1. Al1 As1 In1 Sb1 (No. 160), (11-20) face, 6.4 Å slab: DFT (PBEsol) surface energy σ 0.52 J/m^2
2. Cd4 Mg1 Se6 Zn1 (No. 6): HSE06@PBE calculated largest spacing between adjacent energy levels near the Fermi level 1.840 eV, calculated ε(lowest unoccupied) − ε(highest occupied) 1.840 eV
3. B2 Ru3 Y1 (No. 191): DFT (r2SCAN) electronic DOS in a window of about ±0.4 eV centered on the Fermi energy 0.652 states/eV per atom
4. rock-salt CaSe (No. 225): DFT (PBEsol) calculated band gap 1.88 eV [observed: band gap 3.85 eV (NaCl type, single crystal, 2 K, indirect, X conduction band to Γ valence band)]
5. Zn2TiSnO6 (R3): DFT (PBEsol) static dielectric constant 27.0
6. Cd1 Hg1 S1 Se1 (No. 156): DFT-LDA E_form -0.40 eV per atom
7. Co2 Rh1 (No. 71), (0 1 0) face, 9.0 Å slab: DFT-LDA electronic DOS in a window of about ±0.2 eV centered on the Fermi energy 1.570 states/eV per atom, electron spin polarization in an energy window around E_F -52.36 %, maximum spin magnetic moment on a single atom 1.972 μ_B
8. SbAs3P3I3, sheet: DFT (PBE) E_form 0.01 eV per atom
9. ordered Mg0.5Zn0.5O (No. 51), substitutional Al on the Zn site, +2% biaxial strain in the (100) plane ({0001} of the parent hexagonal lattice), 25% Al doping: DFT-LDA calculated largest spacing between adjacent energy levels near the Fermi level 1.416 eV, calculated ε(lowest unoccupied) − ε(highest occupied) 0.000 eV [observed: Mg0.5Zn0.5O (alloy): band gap 4.5 eV (film, metastable solid solution)]
10. ZnTe, (110) film, about 9 Å thick: DFT (PBE) ionization potential (IP) 5.23 eV
11. Rb2SnBr2Cl4 (I4/mmm): SevenNet-l3i5 (machine-learned potential) mean atomic volume 33.4 Å3/atom
12. SnGeSi2O8 (Cmmm), Bi substituting for Ge, 1 in 4: DFT (PBEsol) cell parameter a 6.222 Å, b-axis length 6.378 Å, unit cell dimension c 5.827 Å, mean dopant–neighbour distance over the 6 closest atoms 2.141 Å, atomic volume change ΔΩ/Ω_0 3.813 %